{"compound": "Mg2TeS4", "space_group": "Fdd2", "method": "r²SCAN", "shear modulus of elasticity [GPa]": 20.1, "Young's modulus [GPa]": 52.7, "Poisson's coefficient ν": 0.31, "mass per unit volume [g/cm^3]": 3.35, "bulk modulus [GPa]": 43.4, "universal anisotropy index A^U": 0.77}
{"compound": "GaPdRhHf", "space_group": "F-43m", "method": "r²SCAN", "ε″ (interband, 3 eV)": 13, "ε″ (interband, 5 eV)": 14}
{"compound": "NiCo2V", "space_group": "R-3m", "method": "r²SCAN", "ħω_p [eV]": 2.64, "Fermi velocity v_F (rms) [×10⁵ m/s]": 2.13, "ρλ [×10⁻¹⁶ Ω m²]": 19.1, "minimum unscreened plasma frequency [eV]": 2.59, "largest principal plasma frequency [eV]": 2.66, "ρλ product along the best axis [×10⁻¹⁶ Ω m²]": 18.4}
{"compound": "CoMn2Hf3", "space_group": "Pmmm", "method": "r²SCAN", "11 component of the elastic stiffness tensor in Voigt notation [GPa]": 255, "12 component of the elastic stiffness tensor in Voigt notation [GPa]": 85.8, "13 component of the elastic stiffness tensor in Voigt notation [GPa]": 67.8, "22 component of the elastic stiffness tensor in Voigt notation [GPa]": 220, "23 component of the elastic stiffness tensor in Voigt notation [GPa]": 79.4, "33 component of the elastic stiffness tensor in Voigt notation [GPa]": 238}
{"compound": "Sn2AuAgTe4", "space_group": "P2/m", "method": "r2SCAN+rVV10", "volume-specific absorption cross-section σ_abs/V of a small sphere in H₂O (400–700 nm) [μm²/μm³]": 8.4, "volume-specific absorption cross-section σ_abs/V of a small sphere in H₂O (700–1350 nm) [μm²/μm³]": 5.1}
{"compound": "RuK2Br6", "space_group": "C2/m", "method": "r2SCAN+rVV10", "hole effective mass along the b axis [mₑ]": 1.8}
{"compound": "AgYBaF6", "space_group": "P-31c", "method": "r²SCAN", "density of states effective mass for electrons [mₑ]": 0.64, "effective density of states in the conduction band at 300 K [per cm³]": 1.3e+19, "gap to the next-higher conduction band [eV]": 0.77, "effective hole mass for density of states calculations [mₑ]": 43, "effective density of states in the valence band at 300 K [per cm³]": 7.1e+21, "ΔE(VB1–VB2) [eV]": 0.00}
{"compound": "CaMgMnF6", "space_group": "P-31c", "method": "r2SCAN+U", "effective mass of electrons in the (001) plane [mₑ]": 0.57, "c-axis electron effective mass [mₑ]": 0.60}
{"compound": "TiU3Na4N8", "space_group": "C2", "method": "r²SCAN", "average Na Bader charge [e]": 0.84, "average U Bader charge [e]": 2.39, "average Ti Bader charge [e]": 2.04, "average N Bader charge [e]": -1.57}
{"compound": "Cs2UBr4F2", "space_group": "C2/m", "method": "r2SCAN+U shifted to the HSE06 gap", "n(589 nm) at 48° from c": 1.64, "principal refractive index at 589 nm (36° from a)": 1.74, "refractive index n_b at 589 nm": 1.75}
{"compound": "Ni10LaCa", "space_group": "Pmmm", "method": "r²SCAN", "average Bader volume of Ca [Å³]": 12.2, "average Bader volume of La [Å³]": 19.1, "average Bader volume of Ni [Å³]": 13.3}
{"compound": "CaTlNaCl6", "space_group": "P-31c", "method": "r2SCAN+rVV10", "effective mass of electrons in the (001) plane [mₑ]": 1.5, "c-axis electron effective mass [mₑ]": 1.6}
{"compound": "ZnCo5Ti4", "space_group": "P4/mmm", "method": "r²SCAN", "logarithmic derivative of the magnetic moment with respect to volume": 2.11, "bulk modulus [GPa]": 157}
{"compound": "Na3TiV3O8", "space_group": "C2/m", "method": "r2SCAN+U", "nearest-neighbour bond length d(Ti–O) [angstrom]": 1.96, "nearest-neighbour bond length d(V–O) [angstrom]": 2.01, "nearest-neighbour bond length d(Na–O) [angstrom]": 2.36}
{"compound": "AuPt8Sr3", "space_group": "R3m", "method": "r²SCAN", "unscreened intraband plasma energy [eV]": 4.05, "smallest principal value of unscreened ħω_p [eV]": 3.93, "lowest bulk plasmon energy [eV]": 23.42, "Q_LSP (−ε′/ε″) at 633 nm": 0.27, "solar-weighted absorptance of an optically thick sample [%]": 40, "daylight transmittance of a 10 nm film [%]": 25}
{"compound": "Rb2ZrSi3O9", "space_group": "P63/m", "method": "r²SCAN", "effective mass of electrons in the (001) plane [mₑ]": 0.70, "c-axis electron effective mass [mₑ]": 0.57}